First-principles data

Within GGA-PBEsol, the (110) MoC surface (space group No. 216) (8.2 Å film) is found to have a surface energy γ of 2.09 J m-2. the (100) D022 TiAl3 surface (7.6 Å film) was studied in GGA-PBE (remark: doubtful: it includes the strain energy of another functional's geometry), where its surface energy γ equals 1.79 J m-2.